Computed values

Crystal & Symmetry & Functional & Result \\
\hline
TiMnCoPt & F-43m, cubic & r2SCAN meta-GGA & ε″ (interband, 0.5 eV) 46; ε″ (interband, 0.75 eV) 19; ε″ (interband, 1 eV) 14; ε″ (interband, 1.25 eV) 11; ε″ (interband, 1.5 eV) 16; ε″ (interband, 2 eV) 31 \\
Ba3Pd2Ge4 & C2/m, monoclinic & r2SCAN meta-GGA & ε″ (interband, 3 eV) 9.2; ε″ (interband, 5 eV) 5.5 \\